First-principles data

MACE-MPA-0 (machine-learned potential) gives CrFeAs (space group P4/nmm) a cell volume per atom of 13 A^3/atom. RPBE predicts that the (11-20) surface of GeSi3 (space group R3m) (5.8 Å film, hydrogen-capped) has an electron affinity (EA) of 3.2 eV. DFT-LDA predicts that Se substituting for I (4-fold site) in RbPb2I5 (space group I4/mcm) (5% Se) has a cell spin magnetic moment of 0.982 Bohr magnetons and a highest spin magnetic moment among all atomic sites of 0.693 Bohr magnetons. GGA-PBE predicts that the (110) surface of K2BrI (space group P4/mmm) (8.9 Å film) has a theoretical minimum direct energy gap of 3.246 eV. DFT-LDA predicts that a two-dimensional structure of PdSeO3 (space group P2_1/m) (1 layer) has an electron affinity (EA) of 4.4 eV. GGA-PBE predicts that SrLa2In (space group Fm-3m) has a cell volume per atom of 35 A^3/atom. GGA-PBE gives HfZrGe2Si2N8 (space group Pm) a cell volume per atom of 13 A^3/atom. r2SCAN meta-GGA predicts that the (11-20) surface of YAlInN3 (space group P3m1) (4.8 Å film) has an electron affinity (EA) of 3.4 eV. GGA-PBE gives InTe (space group I4/mmm) (under +1% of biaxial strain in the (001) plane) a D(E) averaged from about 0.4 eV below to about 0.4 eV above EF of 0.425 states/eV per atom. GGA-PBEsol gives a neutral Al-site vacancy in rock-salt AlAs (space group Fm-3m) (54-atom cell) a D(E) averaged from about 0.4 eV below to about 0.4 eV above EF of 0.403 states/eV per atom. GGA-PBEsol gives the (110) face of ordered Hf0.5Ti0.5C (space group P4/mmm) (6.7 Å film) a D(E) averaged from about 0.2 eV below to about 0.2 eV above EF of 0.242 states/eV per atom. GGA-PBEsol gives Ru4GeB (space group P4mm) a D(E) averaged from about 0.4 eV below to about 0.4 eV above EF of 0.802 states/eV per atom. GGA-PBE predicts that ScIn2GaO6 (space group R3) has a lattice parameter a of 5.380 Å and a c-axis length of 14.40 Å. DFT-LDA predicts that NbWSe4 (space group P-6m2) has a D(E) averaged from about 0.4 eV below to about 0.4 eV above EF of 0.403 states/eV per atom. GGA-PBEsol predicts that the (100) face of IrO2 (space group P4_2/mnm) (6.7 Å film) has a surface energy σ of 2.2 J m-2. r2SCAN+D3(BJ) gives the (001) face of bcc Hg (7.6 Å film) (remark: doubtful: it includes the strain energy of another functional's geometry) a surface energy σ of 0.4 J m-2.